[HSE06 hybrid DFT] 3C-SiC (F-43m, No. 216), B(C)–O(C) pair: pairing energy (> 0 is attractive) for p-type limit, EF = Ev = 0.23 eV, pairing energy (> 0 is attractive) for EF = Ev + Eg/2 = 1.07 eV, pairing energy (> 0 is attractive) for n-type limit, EF = Ec = 0.71 eV, pairing energy (> 0 is attractive) for neutral defects = 2.27 eV